Simulation summary

DFT-LDA predicts that the (110) surface of Ba₂CaFeO₆ (#225) (11.5 Å film) has a work function φ of 4.99 eV.
DFT-LDA gives a two-dimensional crystal of magnesium telluride (MgTe) (#166) (3 layers) an E_vac − E_VBM of 5.73 eV.
HSE predicts that an arsenic atom occupying a nitrogen lattice site in CsBiN (#12) (1 in 8) has a N(E) within ~0.4 eV of EF of 0.431 states/eV per atom.
SevenNet-l3i5 (machine-learned potential) gives Sc₂Pd₅PtSi (#8) a bulk modulus of 134 GPa.